Simulation summary

NbAl (space group Cmcm, #63) by DFT (LDA) -> density of states within about 0.2 eV of the Fermi level 0.336 states/eV per atom, mean Fermi velocity 4.605 10⁵ m/s
alpha-elemental tantalum, -1.5% biaxial strain in the (111) plane, other dimensions held by optB86b-vdW -> density of states within about 0.2 eV of the Fermi level 1.325 states/eV per atom, mean Fermi velocity 6.103 10⁵ m/s, Drude plasma energy (mean over directions) 9.258 eV, Drude plasma energy (in the basal plane) 9.255 eV, Drude plasma energy (along c) 9.263 eV, resistivity times mean free path, ρλ (mean over directions) 4.049 10⁻¹⁶ Ω m²; vs experiment: unstrained Ta (Im-3m): plasma energy = 6.2 eV
CrB-type ScSi (space group Cmcm), -2% uniaxial strain along [010] by WC -> density of states within about 0.2 eV of the Fermi level 0.532 states/eV per atom, mean Fermi velocity 4.216 10⁵ m/s
Fe2Co3Ge (space group P-3m1, #164), -2% uniaxial strain along [0001] by DFT (LDA) -> density of states within about 0.2 eV of the Fermi level 0.776 states/eV per atom, spin polarisation near the Fermi level -55.32 %, largest spin moment on one atom 2.935 μB
V2PdSi2 (space group Immm, #71), on the lattice of Ti2PdSi2 by HSE03 -> density of states within about 0.2 eV of the Fermi level 0.334 states/eV per atom
CuSn2 (space group C2/m, #12), on the lattice of AgSn2 by DFT-HSE06 -> density of states within about 0.2 eV of the Fermi level 0.379 states/eV per atom
LaAuGa6 (space group P4/mmm, #123), +2% biaxial strain in the (100) plane, other dimensions held by r²SCAN+rVV10 -> density of states within about 0.2 eV of the Fermi level 0.262 states/eV per atom
TaNbV3 (space group Cm, #8), at 9 GPa by HSE12s -> density of states within about 0.2 eV of the Fermi level 0.955 states/eV per atom
barium hexafluoroiridate(IV) (space group R-3m, #166), +0.75% biaxial strain in the (11-20) plane by v2-sregTM -> density of states within about 0.2 eV of the Fermi level 0.746 states/eV per atom, spin polarisation near the Fermi level -99.28 %, largest spin moment on one atom 0.712 μB
BaPt3 (space group R-3m, #166), -3% uniaxial strain along [11-20] by BEEF-vdW -> density of states within about 0.2 eV of the Fermi level 0.610 states/eV per atom, mean Fermi velocity 5.202 10⁵ m/s, energy relative to the unstrained cell 13.01 meV/atom, uniaxial stress, positive in tension -5.528 GPa
eta-AuSn4 (space group Ccce, #68), +3% uniaxial strain along [100], other dimensions held by MVS -> density of states within about 0.2 eV of the Fermi level 0.393 states/eV per atom
LaCr2Si2C (space group P4/mmm, #123), +0.5% uniaxial strain along [001] by DFT-HSE06 -> density of states within about 0.2 eV of the Fermi level 0.299 states/eV per atom, energy relative to the unstrained cell 0.310 meV/atom, uniaxial stress, positive in tension 1.455 GPa
ordered Ba0.5Ca0.5N2 (space group C2, #5), -2% biaxial strain in the (001) plane by r²SCAN+D3(BJ) -> density of states within about 0.2 eV of the Fermi level 0.457 states/eV per atom
Ca2ZnY (space group P4mm) by DFT-r2SCAN -> density of states within about 0.2 eV of the Fermi level 1.000 states/eV per atom, mean Fermi velocity 2.449 10⁵ m/s, Drude plasma energy (mean over directions) 2.819 eV, Drude plasma energy (in the basal plane) 2.623 eV, Drude plasma energy (along c) 3.175 eV, resistivity times mean free path, ρλ (mean over directions) 20.46 10⁻¹⁶ Ω m²
Hf2Mo2C3N (space group Pmmm, #47) by DFT-HSE06 -> density of states within about 0.2 eV of the Fermi level 0.203 states/eV per atom
L12 Pt3In (space group Pm-3m, #221) by DFT (LDA) -> density of states within about 0.2 eV of the Fermi level 0.764 states/eV per atom, mean Fermi velocity 3.916 10⁵ m/s
YCo2P2 (space group I4/mmm), -2.4% biaxial strain in the (100) plane by OFR2 -> density of states within about 0.2 eV of the Fermi level 0.377 states/eV per atom, spin polarisation near the Fermi level 3.39 %, largest spin moment on one atom 0.658 μB, energy relative to the unstrained cell 18.53 meV/atom, mean in-plane stress, positive in tension -9.037 GPa
L12 NbRu3 (space group Pm-3m), -0.8% biaxial strain in the (111) plane by rMS-RPBEl -> density of states within about 0.2 eV of the Fermi level 1.035 states/eV per atom, mean Fermi velocity 5.089 10⁵ m/s, energy relative to the unstrained cell 3.864 meV/atom, mean in-plane stress, positive in tension -5.070 GPa
WSi (space group P4/nmm, #129), +1% uniaxial strain along [100] by r²SCAN+SOC -> density of states within about 0.2 eV of the Fermi level 0.221 states/eV per atom, mean Fermi velocity 4.576 10⁵ m/s, energy relative to the unstrained cell 1.257 meV/atom, uniaxial stress, positive in tension 2.900 GPa
Cu7Ge (space group Fm-3m), +2.25% shear strain between [110] and [001] by BEEF-vdW -> density of states within about 0.2 eV of the Fermi level 0.270 states/eV per atom, energy relative to the unstrained cell 1.459 meV/atom, shear stress 1.647 GPa
BaAgZn2Ga (space group Imm2, #44) by optB88-vdW -> density of states within about 0.2 eV of the Fermi level 0.510 states/eV per atom
Zr6IrPd (space group I4/mmm, #139), on the lattice of Ti6IrPd by rVV10 -> density of states within about 0.2 eV of the Fermi level 0.739 states/eV per atom
YIr3B2 (space group P6/mmm) by DFT (LDA) -> density of states within about 0.2 eV of the Fermi level 0.323 states/eV per atom
SnGeSi (space group P3m1, #156) by DFT-PBEsol -> density of states within about 0.2 eV of the Fermi level 0.045 states/eV per atom
Al3BP3Sb (space group P3m1, #156) by N12 -> density of states within about 0.2 eV of the Fermi level 0.152 states/eV per atom
manganese diselenide (space group P63/mmc, #194), on the lattice of VSe2 by r²SCAN+SOC -> density of states within about 0.2 eV of the Fermi level 0.310 states/eV per atom, largest spin moment on one atom 3.417 μB, largest orbital moment on one atom, in size 0.024 μB; vs experiment: unstrained MnSe2 (cubic, Pa-3): ordered moment = 5 μB (for Mn, 4.2 K)
Ti2Ru4NiAl3 (space group P4mm, #99) by DFT (LDA) -> density of states within about 0.2 eV of the Fermi level 0.470 states/eV per atom
HfNbCN (space group P-6m2, #187) by DFT-PBEsol -> density of states within about 0.2 eV of the Fermi level 0.166 states/eV per atom, shear modulus (Hill average) 165.8 GPa, Young's modulus (Hill average) 417.4 GPa, elastic constant C11 542.4 GPa, elastic constant C12 169.5 GPa, elastic constant C13 146.4 GPa
Ti3RuCN3 (space group Pmm2, #25) by TM -> density of states within about 0.2 eV of the Fermi level 0.301 states/eV per atom
ordered W0.5Mo0.5Pt (space group I4/mmm, #139) by DFT-PBEsol -> density of states within about 0.2 eV of the Fermi level 0.764 states/eV per atom, mean Fermi velocity 3.931 10⁵ m/s, shear modulus (Hill average) 161.6 GPa, Young's modulus (Hill average) 413.8 GPa, Drude plasma energy (mean over directions) 4.826 eV, Drude plasma energy (in the basal plane) 4.533 eV
Sc2Zn4AlGa3 (space group C222) by DFT-r2SCAN -> density of states within about 0.2 eV of the Fermi level 0.231 states/eV per atom
MgHf2Ti (space group P4/mmm, #123) by DFT-HSE06 -> density of states within about 0.2 eV of the Fermi level 0.577 states/eV per atom, mean Fermi velocity 2.974 10⁵ m/s, shear modulus (Hill average) 52.62 GPa, Young's modulus (Hill average) 129.6 GPa, elastic constant C11 170.9 GPa, elastic constant C12 39.90 GPa